Computed values

Boltzmann equation in the hybrid HSE06 predicts that Sc2SiTe (R-3m) (remark: without scattering by electrons; metallic, and in good metals electrons carry most of the heat; the lattice part leaves out scattering by electrons, so may be too high) has a Wiedemann–Franz estimate of the electron thermal conductivity in r2SCAN at 300 K of 34.00 W/(m·K), a lattice thermal conductivity anisotropy ratio κ_max/κ_min at 300 K (BTE, HSE06) of 1.01, a lattice thermal conductivity along the least conductive direction at 300 K (BTE, HSE06) of 8.31 W/(m·K), a direction-averaged lattice thermal conductivity κ_lat at 300 K from the HSE06 phonon BTE of 8.37 W/(m·K) and an orientation-averaged phonon thermal conductivity at 300 K for a crystallite size of 20 nm, calculated with the HSE06 hybrid functional of 3.48 W/(m·K).